CuPt-ordered Ga2PAs [R3m], (11-20) surface, 5.9 Å film
functional: SevenNet-0 (machine-learned potential)
surface energy: 0.63 J/m²

NaMnCl3 [R-3], neutral Na vacancy, 30-atom cell, from the pure elements
functional: PBEsol
E_form: 3.05 eV

cubic CaInF6 [No. 225], (001)-oriented surface, 12.9 Å thick film
functional: LDA
mean density of states in a window of roughly ±0.2 eV centred on EF: 1.869 states/eV per atom

rhombohedral FrNa2Li3P2 [No. 166]
functional: BEEF-vdW
average electron effective mass: 0.17 m₀

orthorhombic UNi2Al3 [No. 65], Zr_U center, 1-in-6 replacement
functional: SOGGA11
remark: doubtful: the cells may be in different spin or electronic states, so their differences needn't come from the stated change
mean density of states in a window of roughly ±0.4 eV centred on EF: 1.005 states/eV per atom
maximum spin magnetic moment on a single atom: 1.585 μB

rhombohedral YZr2Zn9 [No. 166]
functional: HSE06
calculated VBM–CBM gap: 0.00 eV

trigonal tantalum disilicide [No. 153], Sc_Ta center, 1-in-9 replacement
functional: SevenNet-l3i5 (machine-learned potential)
substitution energy E_sub: -0.09 eV

LiNbO3-type MgTiO3 [R3c], H substituting for O, 1 in 24
functional: SevenNet-0 (machine-learned potential)
substitution energy E_sub: 4.18 eV

HfZr2Se3Te3, As_Te center (site 3 of 3) in a sheet, 1-in-9 replacement
functional: HSE06
remark: doubtful
work function: 5.60 eV

Rb2Te5 [C2/m], (110) surface, 13.5 Å film
functional: sX-LDA
calculated Eg^dir: 1.236 eV

orthorhombic Sr8Cd2In2Sn3Si [No. 42]
functional: r2SCAN
energy of mixing ΔE_mix (reference states: Sr4CdInSi2 and Sr4CdInSn2, both in space group Pmm2): 5.097 meV atom⁻¹

tetragonal Ti3Ru [No. 123], Ta_Ti center (14-fold site), 1-in-24 replacement
functional: MS1
remark: doubtful: it includes the strain energy of another functional's geometry
substitution energy E_sub: -0.03 eV

tetragonal WFe2Ni [No. 119], (100)-oriented surface, 3.6 Å thick film
functional: PBEsol+DMFT
largest screened d-shell local moment in the paramagnetic phase: 2.454 μB
largest instantaneous d-electron local moment: 2.713 μB

tetragonal Nb14VPt [No. 123], neutral Pt_Nb center (site 2 of 5), 32-atom supercell, referenced to the pure elements
functional: HSE06
remark: doubtful: it includes the strain energy of another functional's geometry
E_form: -1.88 eV

tetragonal MgHf4N5 [No. 87], (001)-oriented surface, 8.9 Å thick film
functional: r2SCAN+D3(BJ)-ATM
mean density of states in a window of roughly ±0.2 eV centred on EF: 0.166 states/eV per atom

Pb4Sn3Te7 [P-1], neutral O interstitial, 28-atom cell, from the pure elements
functional: LDA
remark: doubtful: it includes the strain energy of another functional's geometry
E_form: -0.96 eV